WSnS2Te2 (space group Cm, #8), isolated sheet, 2 layers
functional: HSE12s
theoretical band gap: 0.00 eV

Nb8Mo, (110) film, about 14 Å thick, with Ta for the outermost Nb
functional: GGA-PBEsol
mean distance to the nearest neighbour: 2.762 Å
height between the outermost atoms: 11.38 Å
distance from a replaced site to the nearest atom of the rest of the film: 2.699 Å

Ag2SiS3 (space group P21/c, #14), platinum atom occupying a silver lattice site (4-fold site), 6.25% Pt
functional: AM05
net spin moment of the cell: 1 μB
largest spin moment on one atom: 0.398 μB

Hf3Si (space group Pm-3n), Ge substituting for Si, 25% Ge
functional: r²SCAN
lattice constant a: 5.385 Å
mean distance from the doped site to its 12 nearest neighbours: 3.049 Å
change in volume per atom: 0.774 %

In8Se5S3 (space group Cm, #8)
functional: MACE-MPA-0+D3(BJ) (machine-learned potential)
shear modulus (Hill average): 16.73 GPa
Young's modulus (Hill average): 42.71 GPa
highest zone-centre vibration of the computed cell: 285.4 cm⁻¹
energy of mixing from InS and InSe in the R-3m structure: 5.998 meV/atom
Poisson's ratio (Hill average): 0.277

TiTaNbC3 (space group P3m1, #156), neutral vacancy on the carbon sublattice (site 3 of 6), 48-atom cell, from the pure elements
functional: MS-B86bl
remark: doubtful: it includes the strain energy of another functional's geometry
formation energy: 0.90 eV

Sn2Ge2S3Se5 (space group P3m1, #156), neutral tin on the germanium site (next to 6 Se), 36-atom cell
functional: r²SCAN
theoretical gap between filled and empty levels: 0.126 eV

PdNi2B (space group Cmcm, #63), gallium atom occupying a boron lattice site, 1 in 6
functional: vdW-DF-cx
density of states within about 0.4 eV of the Fermi level: 0.781 states/eV per atom

LaRhPdP2(1 0 0) surface (space group P4/nmm, #129), 4.2 Å film
functional: HSE
work function: 3.89 eV

CrAuF6 (space group R-3), neutral Au vacancy, 32-atom cell, from the pure elements
functional: HSE
remark: doubtful: it includes the strain energy of another functional's geometry
formation energy: 1.96 eV

NiAu4 (space group I4/m)
functional: DFT-LDA
density of states within about 0.2 eV of the Fermi level: 0.494 states/eV per atom

HfTaSb2 (space group P21, #4)
functional: GGA-PBEsol
volume: 20.4 Å³ per atom